{"formula": "orthorhombic ordered W0.5Mo0.5O3", "sg": "#25", "case": "uniaxially strained by -0.75% along [001]", "xc": "PBE+rVV10L+U", "remark": "doubtful", "electron band mass [m_e]": 0.25}
{"formula": "tetragonal ordered Sr0.5Ca0.5ZrO3", "sg": "#123", "xc": "GGA-PBEsol", "electron band mass [m_e]": 0.49}